Computed values

When tetragonal Ru3MnW2 (P4/mmm, No. 123) is calculated with PET-OMat-S (machine-learned potential) (remark: not the ground state), the lowest optical phonon frequency at Γ (imaginary shown as negative) is 78.77 cm^-1.

We ran DFT (PBEsol) on Mg6SnSSe6 (R3m) and found that its lowest optical phonon frequency at Γ (imaginary shown as negative) is 42.41 cm^-1.

When rhombohedral Hg5MgSe6 (R3, No. 146) is calculated with MACE-MPA-0 (machine-learned potential), the lowest optical phonon frequency at Γ (imaginary shown as negative) is 21.07 cm^-1.

We ran PET-MAD-S 1.6 (machine-learned potential) on rhombohedral InB4P5 (R3m, No. 160) and found that its lowest optical phonon frequency at Γ (imaginary shown as negative) is 27.18 cm^-1.

We ran DFT (r2SCAN) on cubic sodium niobium oxide (Pm-3m, No. 221) (at 2 GPa) and found that its lowest optical phonon frequency at Γ (imaginary shown as negative) is -176.9 cm^-1.

We ran SevenNet-l3i5 (machine-learned potential) on tetragonal Pd2Ir2SbAs (P4mm, No. 99) and found that its lowest optical phonon frequency at Γ (imaginary shown as negative) is 57.34 cm^-1.

When tetragonal CuW6Ta (P4/mmm, No. 123) is calculated with SevenNet-0 (machine-learned potential), the lowest optical phonon frequency at Γ (imaginary shown as negative) is 45.15 cm^-1.

We ran MACE-MPA-0 (machine-learned potential) on cubic Fe3MoTe4 (P-43m, No. 215) and found that its lowest optical phonon frequency at Γ (imaginary shown as negative) is 21.15 cm^-1.